Computed values

Crystal  Space group  Case  Theory  Result
TaNbN₂  No. 164  -  PET-MAD-S 1.6 (machine-learned potential)  formation energy -1.12 eV/atom
full-Heusler TiRu₂Si  -  +1% [110] uniaxial strain, lateral dimensions fixed  HSE06  calculated smallest direct gap 1.173 eV